[transition-state theory on HSE06-D3(BJ)//r2SCAN+rVV10] otherwise H-covered Si(001)-2×1, reaction SiHCl3(g) → SiHCl2* + Cl* (dissociative adsorption; SiHCl2 goes to the As atom and Cl to the Si atom) at the two atoms of one dimer (bare Si and bare As), 2.36 nm² cell (remark: r2SCAN+rVV10 missed its lab check on barriers): log10 of the reaction rate per free site in s⁻¹ from the gas at 1 Torr and 400 °C = -2.0, log10 of the reaction rate per free site in s⁻¹ from the gas at 1 Torr and 600 °C = -1.2, log10 of the reaction rate per free site in s⁻¹ from the gas at 1 Torr and 800 °C = -0.6, log10 of the reaction rate per free site in s⁻¹ from the gas at 1 Torr and 1000 °C = -0.2, log10 of the surface reaction rate constant in s⁻¹, starting from the adsorbed state, at 400 °C = 5.6, log10 of the surface reaction rate constant in s⁻¹, starting from the adsorbed state, at 600 °C = 7.1
[HISS + transition-state theory with r2SCAN prefactors] interstitial H in amorphous In-Ga-Zn oxide (In:Ga:Zn = 2:1:1) (remark: a learned potential made the glass; the activation energy is too high, to judge by measurements): standard deviation over samples of the activation energy of the defect's diffusivity at charge +1, 100 to 400 °C = 0.22 eV
[transition-state theory on HSE06-D3(BJ)//r2SCAN+rVV10] amorphous Ta2O5 with 4.7 OH per nm², reaction OH* + Hacac → acac* + H2O (Hacac = acetylacetone (enol)), 1.27 nm² cell, gas at 10 Pa (remark: r2SCAN+rVV10 missed its lab check on sticking probabilities; one patch of a glass that a learned potential made; the slab has a lower form): log10(r_net / s⁻¹) per site at 150 °C, competing reactions neglected = 4.4, log10(r_net / s⁻¹) per site at 250 °C, competing reactions neglected = 4.4, log10(r_net / s⁻¹) per site at 350 °C, competing reactions neglected = 4.3, log10(r_net / s⁻¹) per site at 450 °C, competing reactions neglected = 4.2
[optB88-vdW//r2SCAN+rVV10] a-SiO2 with a surface OH coverage of 4.1 per nm², reaction [C2H2N3]* + HfCl4 → Cl* + [C2H2N3]HfCl3 at a full inhibitor layer of 1,2,4-triazole (bound by triazole + OH* → C2H2N3* + H2O; 3.4 per nm²), 1.45 nm² cell (remark: not checked against measurements; one patch of a glass that a learned potential made; the slab has a lower form): ΔEr for forming the adsorbed products from the non-interacting reactants = -0.76 eV, ΔE, separated reactants → separated products = 0.34 eV
[transition-state theory on optB88-vdW//r2SCAN+rVV10] a-Al2O3 with a surface OH coverage of 7.2 per nm², tetrakis(ethylmethylamido)hafnium adsorbed, 2.22 nm² cell, gas at 10 Pa (remark: not checked against measurements; includes a surface proton's move; one patch of a glass that a learned potential made; the slab has a lower form): log10 of the equilibrium site occupancy (fraction of sites) by the intact molecule at 250 °C, neglecting reactions = -2.8
[r²SCAN] a-InGaZnO4 model prepared by cooling at 3 K/ps, O atom (bonded to 2 In and 1 Ga; 3.07 Å from the defect) at interstitial H (charge -1; as H on metal; nearest metals In at 1.7 Å, Zn at 2.5 Å, Ga at 2.7 Å, Ga at 2.7 Å and Ga at 3.6 Å) (remark: not checked against measurements; a learned potential made the glass; usually not the lowest form at this charge; includes a lasting rearrangement of the glass; without the cell's charged background, about 0.2 eV higher per unit of positive charge; with the core hole its sign may differ): ΔEB(O 1s, initial state) with respect to the pristine-film O average = -0.15 eV, initial-state oxygen 1s core-electron binding energy minus that of the same atom without the defect = -0.20 eV
[ωB97X-D3(BJ)] gaseous WF5(SMe)⁻, doublet, anion of: pentafluoro(methanethiolato)tungsten: largest fluorine–tungsten–sulfur bond angle = 179 °
[B2GP-PLYP-D3(BJ)//ωB97X-D3(BJ)] the gas-phase dissociation SiH3(CH2SiMe3) → SiH3 + CH2SiMe3 (remark: not checked against measurements): energy required to break the bond at T = 0 K = 3.71 eV
[transition-state theory on r2SCAN+rVV10] Ta(110) with 3.3 Cl per nm² on its terrace, etch step *TaCl + *Cl → TaCl2(g) (the Ta is an adatom, and takes Cl from the terrace), 1.23 nm² cell (remark: not checked against measurements; the products lie above the transition state): log10 of the rate constant for crossing the barrier (in s⁻¹) at 25 °C = 6.6, log10 of the rate constant for crossing the barrier (in s⁻¹) at 250 °C = 9.4, log10 of the rate constant for crossing the barrier (in s⁻¹) at 600 °C = 10.8
[transition-state theory on ωB97M(2)//PBE0-D3(BJ)] gas-phase reaction PH2(NH2) → PH + NH3 (remark: not checked against measurements; the products need a change of spin): common logarithm of the unimolecular rate coefficient in the high-pressure limit (s⁻¹), 200 °C = -14.0, common logarithm of the unimolecular rate coefficient in the high-pressure limit (s⁻¹), 300 °C = -9.2, common logarithm of the unimolecular rate coefficient in the high-pressure limit (s⁻¹), 400 °C = -5.8
[PBEsol] t-phase HfO2 (P42/nmc) with 12.5% Sc (cation-site basis) and 3.12% compensating O vacancies (O-site basis), stress-free, one quasi-random Hf28Sc4O62 cell (remark: not checked against measurements; the tetragonal cell is distorted, and is tetragonal only on average): mean optical dielectric constant = 5.09
[r2SCAN+rVV10//rev-vdW-DF2] reaction Pt(MeCp)* + H* → Pt* + MeCpH* on Si-terminated PtSi(011) (axes b < a < c), MeCpH: 1-methylcyclopentadiene (remark: this method puts whole depositions too far uphill): reaction energy at infinite separation of the adsorbed species = 0.27 eV
[PBEsol on HSE06 geometries] beta-trisilicon tetranitride, V_Si, charge -1, spin 1/2, about C1 symmetry, nucleus: Si with 4 N at 1.73 to 1.74 Å, 3.92 Å from the atom with the most spin (remark: the isotropic part lacks core polarization): isotropic hyperfine interaction with the ²⁹Si nucleus = 3.40 MHz, anisotropic ²⁹Si hyperfine constant b (A∥ = a + 2b) = -0.48 MHz
[LC-ωPBE-D3(BJ)/SMD//B3LYP-D4] the aqueous oxidation of the Si-Si bond of Si(GeH3)2(OH)-SiH3 (a cluster model of SiGe) by H2O2, 3 further explicit waters, etchant at 1 mol/L, multistep oxidation (remark: this method missed its lab check; in ωB97M-V/SMD it lies below a neighboring minimum, so is no barrier from that side): free energy of TS1 (Si–O formation with H transfer) relative to the isolated reactants at 25 °C = 77.7 kJ/mol
[ωB97M-V//ωB97X-D3(BJ)] GeCl3⁺ + SiCl3 dissociation channel of isolated Ge(SiCl3)Cl3⁺ (remark: not checked against measurements): dissociation energy at 0 K = 1.45 eV
[PBEsol] Mo5Si3 (pentamolybdenum trisilicide) (I4/mcm, no. 140), randomly placed Mo vacancies, 6.2 per 100 lattice sites, or 10% of the Mo sites: smallest nearest-neighbour separation between silicon atoms = 2.33 angstrom, minimum Si–Mo nearest-neighbor distance = 2.44 angstrom, smallest nearest-neighbour separation between molybdenum atoms = 2.39 angstrom
[ωB97X-D3(BJ)] reactant complex of the gas-phase reaction Hf(CH3O)(MeCp)2(CH3) + C6H5OH → Hf(OC6H5)(CH3O)(MeCp)(CH3) + MeCpH, singlet; second reactant: a molecular model of a phenolic hydroxyl; surface modeled: an oxidised carbon mask, or a resist; MeCpH: 1-methylcyclopentadiene: Hf–C separation for the bond that undergoes scission in the reaction = 2.49 angstrom, Hf–C Mayer BO (bond cleaved in the reaction) = 1.69, H–O separation for the bond that undergoes scission in the reaction = 0.98 angstrom, H–O Mayer BO (bond cleaved in the reaction) = 0.88, Hf-O internuclear distance for the bond formed in going from reactants to products = 3.90 angstrom, bond order (Mayer) of the Hf–O bond formed on going from reactants to products = 0.05
[HSE06 on r2SCAN geometries] amorphous In-Zn oxide (In:Zn = 1:3), O atom (neighbours Zn at 1.93 Å (which has 4 O), Zn at 1.94 Å (4 O), Zn at 1.97 Å (4 O), Zn at 1.97 Å (4 O); 2.82 Å from the defect) at an O vacancy (charge 0; the missing O was bonded to 1 In and 3 Zn; nearest metals Zn at 1.7 Å, In at 1.9 Å, Zn at 2.1 Å, Zn at 2.4 Å and Zn at 3.2 Å) (remark: such values missed their lab check; a learned potential made the glass; it may ionize in a larger cell; the sign means little, as η is near 1): C_Q (e²qQ/h) of ¹⁷O = -2.60 MHz, electric field gradient asymmetry parameter = 0.97
[scalar-relativistic r2SCAN] Cl–Pd pair (neutral atoms, isolated), lowest electronic state found, classical scattering by the repulsive part of the potential, Pd striking Cl at rest, by laboratory energy (remark: not checked against measurements): stopping cross section due to elastic nuclear collisions at 400 eV = 559 eV Å², stopping cross section due to elastic nuclear collisions at 1201 eV = 1060 eV Å², stopping cross section due to elastic nuclear collisions at 4002 eV = 1900 eV Å², stopping cross section due to elastic nuclear collisions at 12006 eV = 2780 eV Å²
[rev-vdW-DF2//r2SCAN+rVV10] MoOCl4 adsorbed on bare Cu2O(111), coverage 0.81 per nm², reacted: split into MoOCl3 (on Cu and O) and Cl (on Cu), 1 Mo-Cl bond opened (remark: not checked against measurements; the surface is metastable, as it has a lower form; other products may be lower): reactive adsorption energy relative to the gas-phase molecule (negative = exothermic) = -3.77 eV
[harmonic transition-state theory on rev-vdW-DF2] reaction Ru(tmm)(CO)3* → Ru(tmm)(CO)2* + CO* on Ru(0001), tmm: trimethylenemethane (remark: this method missed its lab check on barriers; the saddle is mainly another motion than the bond's breaking): log10 of the forward rate constant in s⁻¹ at 200 °C = 9.1, log10 of the forward rate constant in s⁻¹ at 300 °C = 9.7, log10 of the forward rate constant in s⁻¹ at 400 °C = 10.1, log10(k_rev/s⁻¹) at 300 °C, per site at unit coverages = 2.3, base-10 logarithm of the reactive sticking coefficient at 300 °C = 0.0
[PBEsol with a finer k-mesh on r2SCAN+rVV10 geometries] a shorted capacitor of polar (Pca21) Hf0.5Zr0.5O2 (001) between Mo(110) electrodes, 8 cation planes thick, ordered alloy, bcc Mo strained to fit the film, abrupt single-domain model, polarization counted from cubic fluorite, with 1/2 O added and 1/2 H added for each outermost cation at its top interface, polarized away from the top interface (remark: the same calculation in HSE06 missed its lab check): Schottky barrier for electrons ΦBn (P away from the contact) = 1.53 eV, n-type Schottky barrier with polarisation pointing towards the interface = 1.21 eV, hole barrier Φh at the interface with negative bound polarization charge = 2.49 eV, EF − EV at the interface that the polarisation points towards = 2.82 eV
[r2SCAN with half a core hole] In-Ga-Zn oxide (amorphous, 5:1:3 metal atomic ratio), hydroxyl's O at interstitial H (charge +1) (remark: such values missed their lab check; a learned potential made the glass; some sites aren't minima in HSE06; some sites include a lasting rearrangement of the glass): site-averaged O K-edge XANES centroid (16 sites, range 528–548 eV, broadening 1 eV, aligned to the experimental ZnO peak) = 539.91 eV, normalized first moment of the O K-edge XAS over 528–548 eV (1 eV broadening, energy axis aligned to the experimental ZnO peak, lowest of 16 sites) = 539.35 eV, O K-edge absorption centroid (528–548 eV, 1 eV broadening, calibrated to the measured ZnO peak, maximum over 16 sites) = 540.25 eV, site-to-site variation (1σ) in the O K-edge XAS centroid energy across 16 sites = 0.28 eV, centre of gravity of the oxygen K-edge absorption spectrum in the range 528–548 eV (broadened by 1 eV, calibrated to the experimental ZnO peak), mean for the 6 sites with 2 In and 1 Zn nearest neighbours = 539.77 eV, normalized first moment of the O K-edge absorption spectrum over 528–548 eV (1 eV broadening, calibrated to the measured ZnO peak, 5-site average for O bound to 3 In) = 539.92 eV
[B2GP-PLYP-D3(BJ)//ωB97X-D3(BJ)] gaseous Ru(O2CH)⁺, triplet, cation of: (formato)ruthenium (remark: the singlet is spin-contaminated, so the true gap is probably about twice this): ΔE(triplet → singlet) excluding zero-point energy = 0.44 eV